compound  symmetry  theory  result
NaPbNbTcO₆  Cm, no. 8  HSE06 hybrid DFT  density 7.01 g/cm³
LiGdO2  P21/c  r2SCAN meta-GGA  density 7.10 g/cm³; energy above competing phases -3 meV/atom; cohesive energy 5.89 eV/atom
NaAcO₂  R3̄m, no. 166  r2SCAN meta-GGA  density 6.67 g/cm³; cohesive energy 5.30 eV/atom
K₂PtAs₂  Cmcm, no. 63  r2SCAN meta-GGA  density 5.14 g/cm³; energy above competing phases 178 meV/atom; cohesive energy 3.07 eV/atom; states at Fermi level 0.738 per eV per atom